Simulation summary

r²SCAN+D3(BJ) gives Ge₃S₅Te in P3m1 a volume of 21 Å³/atom.
DFT (LDA) gives GaOBr in Pmmn a volume of 17 Å³/atom.